DFT results

| crystal | space group | case | functional | DOS within ~0.4 eV of EF [states/eV per atom] | degree of spin polarisation around EF [%] | total magnetization of the cell [μ_B] | max. atomic spin moment ms [μ_B] |
|---|---|---|---|---|---|---|---|
| ScZrRuCo | F-43m | Ni substituting for Co, 1 in 8 | HSE06 | 0.350 | 9.45 | 4.588 | 1.627 |